With r2SCAN meta-GGA, we obtain for the orthorhombic intermetallic YMg7(0 1 0) surface (Cmcm) a work function of 3.42 eV.
With r²SCAN+rVV10, we obtain for a (1 0 3)-oriented surface of tetragonal Ba2O (barium oxide) (P4/nmm) a surface energy of 0.36 J/m2.
With r²SCAN+rVV10, we obtain for monoclinic Cu3 Ga3 Se2 Te4 (C2) a magnetic moment of 0.00 μB/atom.
With r²SCAN+rVV10, we obtain for monoclinic Na2MgHfTe4 (sodium magnesium hafnium telluride) (P2/m) a bulk modulus of 36 GPa.